Computed values

WC run on CuAl2-type Ta2Ni (I4/mcm), In substituting for Ta, 1 in 16 finished: density of states within about 0.4 eV of the Fermi level = 0.906 states/eV per atom
DFT-LDA run on Bi3InSe6 (Cmc2_1), Ga dopant on an In site (GaIn), 1-in-4 replacement (remark: doubtful: it includes the strain energy of another functional's geometry) finished: substitution energy = -0.11 eV
DFT-LDA run on UAl3 (111) surface (Pm-3m), 12.2 Å thick film (remark: not the ground state; doubtful) finished: work function = 3.85 eV
r2SCAN+rVV10 run on Ta6CoC3S6 (C2/m), neutral Ta vacancy (VTa) (6-fold site), supercell of 32 atoms finished: density of states within about 0.4 eV of the Fermi level = 0.347 states/eV per atom, spin polarisation near the Fermi level = -5.89 %, net spin moment of the cell = 4.118 μB, largest spin moment on one atom = 1.961 μB
GGA-PBEsol run on ScGeNbO6 (P4_2nm) finished: bulk modulus = 208 GPa
HSE03 run on Hf2TiMoN2 (Amm2) finished: density of states within about 0.4 eV of the Fermi level = 0.393 states/eV per atom
HSE run on InHBr (C2/m), (001) surface, 13.4 Å film finished: calculated band gap = 2.93 eV
r2SCAN+D3(BJ)-ATM run on TiPd14Sn (P4/mmm), neutral Pd vacancy (VPd) (site 5 of 5), supercell of 32 atoms finished: density of states within about 0.4 eV of the Fermi level = 0.884 states/eV per atom
DFT-LDA run on Ba2TaRuO6 (Fm-3m), In substituting for Ta, 1 in 4 (remark: doubtful: it includes the strain energy of another functional's geometry) finished: substitution energy = 6.47 eV
HSE run on KAuSe (Cmcm) finished: calculated band gap = 2.76 eV
r2SCAN+SOC run on Hf2CN (100) surface (P4/nmm), 4.8 Å thick film finished: work function = 3.43 eV
HSE run on Pb2SSe (100) surface (Fmmm), 10.6 Å thick film finished: electron affinity = 4.13 eV
rev-vdW-DF2 run on SnGeSe2S2 (P1) finished: hole mass (harmonic mean over directions) = 0.467 m_e, energy of mixing from GeSeS and SnSeS in the Pc structure = 0.893 meV/atom
r²SCAN run on Ta3VB4 (Cm) finished: density = 12.29 g/cm³, mean distance to the nearest neighbour = 2.105 Å, lattice constant a = 6.469 Å, lattice constant b = 6.222 Å, lattice constant c = 4.574 Å, β of the conventional cell = 110.7 °
r²SCAN run on MgZnSe2 (Pmn21), (100) surface, 4.1 Å film finished: electron affinity = 3.06 eV
BEEF-vdW run on Mg2ZrIr3 (010) surface (Cmmm), 20.1 Å thick film finished: surface energy = 2.15 J/m²
HISS run on NaNiO2 (010) surface (P2_1/c), 7.5 Å thick film finished: largest spin moment on one atom = 1.704 μB
GGA-PBEsol run on U2Ru2Sn (P4/mbm), (100) surface, 3.7 Å film finished: surface energy = 1.92 J/m²
DFT-LDA run on NpN (001) surface (Fm-3m), 9.6 Å thick film (remark: doubtful: differences from other cells or methods may come from unequal k-meshes, smearings or other settings) finished: largest spin moment on one atom = 2.696 μB
GGA-PBEsol run on Sc2Ni3Zn (10-10) surface (P6_3/mmc), 8.6 Å thick film finished: density of states within about 0.2 eV of the Fermi level = 0.810 states/eV per atom
MACE-MPA-0 (machine-learned potential) run on NbVMo2B4 (Amm2) finished: formation energy = -0.66 eV per atom
rMS-RPBEl run on FeSi2 (P4/mmm), Ru dopant on a Si site (RuSi), 1-in-16 replacement finished: substitution energy = 1.11 eV
DFT-LDA run on InGaAl2N4 (P-42c), neutral Ga vacancy (VGa), supercell of 32 atoms (remark: doubtful: the moment doesn't fit the electron count, so bands are partly filled on this k-mesh) finished: net spin moment of the cell = 0.778 μB, largest spin moment on one atom = 0.127 μB
r²SCAN run on RuB (010) surface (Immm), 9.8 Å thick film finished: density of states within about 0.2 eV of the Fermi level = 0.460 states/eV per atom